Simulation summary

α-cristobalite SiO<sub>2</sub>(101) surface with 4.9 single silanol groups per nm², band of the Si-O stretch of OH bonded to Si (mixed with the motion of the slab's own bonds; the lower in wavenumber of 2 such; 2 modes per cell) at the reacting site after the step O-H* + SiMe3(NC4H8) → O-SiMe2(NC4H8)* + CH4, 1.6 nm² cell
functional: PBEsol
remark: the product may have lower forms
⟨d⟩ of the stretching bonds: 1.639 Å